Simulation summary

According to PBEsol, Hf2ZrTaW4Si4 (Amm2) has a density of states within about 0.4 eV of the Fermi level of 0.656 states/eV per atom, a shear modulus (Hill average) of 115.5 GPa, a Young's modulus (Hill average) of 294.3 GPa, a Poisson's ratio (Hill average) of 0.275, a longitudinal speed of sound in a polycrystal of 5.342 km/s and a transverse speed of sound in a polycrystal of 2.977 km/s.
At the PBEsol level, Rh₄Ir₆NiRu (P1̄, no. 2) shows a density of states within about 0.4 eV of the Fermi level of 1.131 states/eV per atom.
At the PBEsol level, UIrSn₂ (Immm, no. 71) shows a density of states within about 0.4 eV of the Fermi level of 1.876 states/eV per atom, a spin polarisation near the Fermi level of 76.53 % and a largest spin moment on one atom of 2.322 μB.
According to LDA, Ta₂Sn₂S₇Se (P3m1, no. 156) (at 1 GPa) has a density of states within about 0.4 eV of the Fermi level of 0.309 states/eV per atom.
According to HSE06+D3(BJ), ZrW2MoSe3S5 (Pm) (+1% uniaxial strain along [100]) (remark: doubtful: the average over energy may be far from the value at the Fermi level itself, and can even change the other way) has a density of states within about 0.4 eV of the Fermi level of 0.155 states/eV per atom.
At the SCAN level, HfIr2VO8 (C222) shows a density of states within about 0.4 eV of the Fermi level of 0.438 states/eV per atom.
According to PBEsol, Ag₆BiSbTe₄Se₄ (P1, no. 1) has a density of states within about 0.4 eV of the Fermi level of 0.470 states/eV per atom.
At the WC level, NbVN2 (Fdd2) shows a density of states within about 0.4 eV of the Fermi level of 0.223 states/eV per atom.
According to r2SCAN+rVV10, Hf₃Nb₃Ru₄Ir₂ (P4/mmm, no. 123) has a density of states within about 0.4 eV of the Fermi level of 0.910 states/eV per atom.
At the PBEsol level, Y₄AuAsSe₂ (Cmmm, no. 65) shows a density of states within about 0.4 eV of the Fermi level of 0.496 states/eV per atom and an energy relative to the P2/m order of -17.55 meV/atom.
According to LDA+SOC, NbW3S7Se (P3m1) (at 4 GPa) has a density of states within about 0.4 eV of the Fermi level of 0.223 states/eV per atom.
According to PBEsol, GeAs₂S₂Te₂ (Pmm2, no. 25) (at 0.5 GPa) (remark: doubtful) has a density of states within about 0.4 eV of the Fermi level of 0.345 states/eV per atom.